Ru (elemental ruthenium) (P6_3/mmc, hexagonal), B_i
functional: PBEsol
remark: not checked against measurements
formation energy above that of the most favorable B site: 0.00 eV